First-principles data

C5 Nb2 Si3 (space group R3m), ε_[0001] = +2%, uniaxial
functional: revTPSS
calculated energy band gap: 0.0 eV

Al4 Gd1 In4 Mn4 (space group I4/mmm)
functional: PBE+U
largest on-site spin moment: 7.000 Bohr magnetons